First-principles data

compound	space group	case	method	remark	density of states within about 0.4 eV of the Fermi level [states/eV per atom]
La2Ir4CuGa3	P-4m2	neutral Cu interstitial, 30-atom cell	SG4	doubtful: the average over energy may be far from the value at the Fermi level itself, and can even change the other way	0.442
Sr2Rh4AgSb3	P-4m2	-	BEEF-vdW	-	0.642